First-principles data

Formula  Symmetry  Case  Functional  Remark  Result
Al3O3N in the amorphous state  -  reaction Al-O + H2O → Al-OH + H-O of one molecule with one Al-O bond, cleavage of one 1.74 Å bond selected for a low-lying TS, attacked Al coordinated to 3 O and 1 N, departing O to 3 Al at 117° and 126° relative to the cleaved bond  r2SCAN+rVV10  a learned potential made the glass; other bonds change too; the attacked bond doesn't fully break  zero-point correction to the transition-state energy (relative to the free gas and the empty glass) 0.03 eV; zero-point correction to the reaction energy (from the free gas and the empty glass) 0.15 eV
amorphous 2:1:2 indium-gallium-zinc oxide  -  In atom (bonded to 4 O; 3.99 Å from the defect) at interstitial H (charge -1; as H on metal; nearest metals Zn at 1.6 Å, In at 2.0 Å, Zn at 2.8 Å, Zn at 3.5 Å and Zn at 3.6 Å)  DFT (r2SCAN)  such values missed their lab check, which had only other elements; a learned potential made the glass; usually not the lowest form at this charge; the sign means little, as η is near 1  quadrupole coupling C_Q of ¹¹⁵In 219 MHz; field-gradient asymmetry η 0.95
amorphous Ga2O3  -  Ga atom (with a share of the trapped electrons; neighbours O at 1.89, 1.92 and 2.08 Å; nearest metal Ga at 2.54 Å; 1.28 Å from the defect) at an O vacancy holding one H (charge -1; as H on metal; the missing O was bonded to 3 Ga; nearest metals Ga at 1.3 Å, Ga at 1.6 Å, Ga at 2.6 Å, Ga at 3.5 Å and Ga at 3.5 Å)  DFT (r2SCAN)  a learned potential made the glass; metals trap two of the electrons, and in HSE06 such forms are almost never as stable as charge +1  gain of s electrons in the atom's sphere (relative to the same atom without the defect) 0.13
clean Si(001)-2×1  -  reaction NH3(g) → NH2* + H* (dissociative adsorption) at facing atoms of two dimer rows (bare Si and bare Si), 2.36 nm² cell  rev-vdW-DF2//r2SCAN+rVV10  not checked against measurements; the path was followed in a higher electronic state  reaction energy (from the separated reactants to the product) -1.75 eV
thin melt-quenched Ru film on fcc Cu(111)  -  overlayer of 30 atoms/nm², configurational average (n = 2), 89 Å² surface supercell  PBEsol + Boltzmann transport  the same calculation in r2SCAN missed its lab check; a learned potential made the layer; so thin a layer can crystallize, which makes the result depend on the cell  diffuseness 1 - p of electron scattering (share of drift momentum lost, 0 if specular) 0.708; added resistivity times thickness per surface of a thick film 8.18 μΩ cm nm
HF-mediated hydrolysis of the Si–Br bond on halogen-etched silicon in aqueous media (cluster model: SiH2(SiH3)–Br)  -  3 extra explicit H2O, [etchant] = 1 M, associative pathway  ωB97M-V/C-PCM//B3LYP-D4  this method missed its lab check; the change with temperature is unreliable; rough, as its top isn't a saddle  log10 of the Eyring rate per bond in s⁻¹ (80 °C, 1 mol/L of etchant) 6.2
β-trisilicon tetranitride  -  As_N, charge -1, spin 1/2, on the N site with 3 Si at a mean 1.74 Å, about C1 symmetry, nucleus: Si with 4 N at 1.71 to 1.74 Å, 3.2 Å from the atom with the most spin  r2SCAN on HSE06 geometries  this charge is never the stable one; the isotropic part lacks core polarization  isotropic ²⁹Si hyperfine coupling a -125 MHz; axial ²⁹Si hyperfine coupling b (A∥ = a + 2b) -6.99 MHz
oxygen interstitial defect in amorphous In-Ga-Zn oxide of metal composition In:Ga:Zn = 1:3:6  -  where, in charge state 0, a peroxide bond joins an O lying 1.92 Å from Ga and 2.23 Å from Zn to an O lying 1.92 and 1.94 Å from two Ga atoms  HSE06 (relaxed in HSE06)  a learned potential made the glass; not checked against measurements, and a related check on crystals missed; one site in one model; a lower form of another sort isn't counted  transition level below conduction band (0/-1) 0.72 eV; transition level below conduction band (-1/-2) 1.83 eV; transition level above valence band (0/-1) 2.05 eV; transition level above valence band (-1/-2) 0.94 eV
low-density amorphous InGaZnO4 (4.75 g/cm³)  -  O atom (bonded to 2 In and 1 Ga; 3.90 Å from the defect) at an O vacancy holding two H (charge +2; as one H on metal and a hydroxyl; the missing O was bonded to 1 In, 1 Ga and 1 Zn; nearest metals Ga at 1.8 Å, In at 2.1 Å, Zn at 2.6 Å, Ga at 3.1 Å and Zn at 3.8 Å)  LAK on r2SCAN geometries  such values missed their lab check; a learned potential made the glass  quadrupole coupling C_Q of ¹⁷O 5.49 MHz
clean (0001) surface of cobalt  -  etch step CHF3(g) → CHF2 (on 2 Co) + F (on 3 Co) (CHF3 breaking its C-F bond), A = 0.84 nm² per surface cell  r2SCAN+rVV10  -  Bader charge of the reacting Co atom at the transition state 0.13 e; Bader charge of the reacting C atom at the transition state 1.53 e; Bader charge of the reacting F atom at the transition state -0.69 e
hafnium dioxide  Pca2_1  Ta_Hf  DFT (r2SCAN)  -  Bader charge of the Ta atom (defect charge +1) 3.05 e; Bader charge of the Ta atom (defect charge 0) 2.65 e; Bader charge of the Ta atom (defect charge -1) 2.23 e; Bader charge of the Ta atom (defect charge -3) 1.59 e; Bader charge of the Ta atom (defect charge -5) 1.11 e
a-SiO2 with a surface OH coverage of 4.1 per nm²  -  reaction [C2H3O2]* + Ru(EtCp)2 → EtCp* + [C2H3O2]Ru(EtCp) (Ru(EtCp)2 = bis(ethylcyclopentadienyl)ruthenium) at a full inhibitor layer of acetic acid (bound by AcOH + OH* → C2H3O2* + H2O; 3.4 per nm²), 1.45 nm² surface unit cell, gas-phase pressure of 10 Pa  transition-state theory on ωB97M-V//r2SCAN+rVV10  not checked against measurements; from a constrained structure, not a true saddle; one patch of a glass that a learned potential made; the slab has a lower form; with estimated vibrations  log10 of the net rate per site in s⁻¹, ignoring competing reactions (150 °C) -34.4; log10 of the net rate per site in s⁻¹, ignoring competing reactions (250 °C) -28.4; log10 of the net rate per site in s⁻¹, ignoring competing reactions (350 °C) -24.4